Task: estimate the r2SCAN with HSE06 band edges result for interstitial S in SrMg2S3 (P-3m1).
Answer: 300 K emission peak width (FWHM) for capture of a CBM electron by the +1 charge state 0.43 eV

Q: What does r2SCAN with HSE06 band edges give for a Nb_Hf center in ordered Hf0.25Zr0.75O2 (P1, triclinic)?
A: The PL FWHM (300 K, hole capture, initial charge 0) is 0.63 eV.

Q: What does r2SCAN with HSE06 band edges give for a V_Sc center in K4Er3ScO8 (R-3m, rhombohedral)?
A: The 300 K emission peak width (FWHM) for capture of a CBM electron by the -2 charge state is 0.62 eV.

Task: estimate the r2SCAN with HSE06 band edges result for Cd vacancy in CdZn2S3 (Cc).
Answer: 300 K emission peak width (FWHM) for capture of a CBM electron by the -1 charge state 0.35 eV

Q: What does r2SCAN with HSE06 band edges give for a Si_Sb center in ScTiSbO6 (P-31c, trigonal)?
A: The 300 K emission peak width (FWHM) for capture of a CBM electron by the 0 charge state is 0.71 eV.

Q: What does r2SCAN+rVV10 with HSE06 band edges give for a S_i center in Ba3TiS5 (I4/mcm, tetragonal)?
A: The PL FWHM (300 K, hole capture, initial charge -2) is 0.53 eV.

Q: What does DD-RSH-CAM give for a Tl_Pb center in α-PbO (P4/nmm, tetragonal) (remark: further charges may be stable)?
A: The 300 K emission peak width (FWHM) for capture of a CBM electron by the 0 charge state is 0.48 eV.

Task: estimate the r2SCAN+rVV10 with HSE06 band edges result for Sn on Bi's site in Bi2Se2S (R3m) (site 3a at 0 0 0.2) (remark: further charges may be stable).
Answer: PL FWHM (300 K, hole capture, initial charge -1) 0.31 eV

Q: What does r2SCAN with HSE06 band edges give for a Pt_i center in B-Ta2O5 (C2/c, monoclinic) (remark: further charges may be stable)?
A: The 300 K emission peak width (FWHM) for capture of a CBM electron by the +1 charge state is 0.65 eV.

Task: estimate the r2SCAN with HSE06 band edges result for a Cl_i center in monoclinic ZrO2 (P21/c, monoclinic) (remark: further charges may be stable).
Answer: 300 K emission peak width (FWHM) for capture of a CBM electron by the 0 charge state 0.72 eV

Q: What does r2SCAN with HSE06 band edges give for an Er_Zn center in Mg2ZnSe2S (Cmc21, orthorhombic) (remark: further charges may be stable)?
A: The PL FWHM (300 K, hole capture, initial charge 0) is 0.50 eV.

Task: estimate the r2SCAN with HSE06 band edges result for N vacancy in CaMg3GeN4 (Cm) (site 2a at 0.73 0 0.33) (remark: further charges may be stable).
Answer: 300 K emission peak width (FWHM) for capture of a CBM electron by the +2 charge state 0.55 eV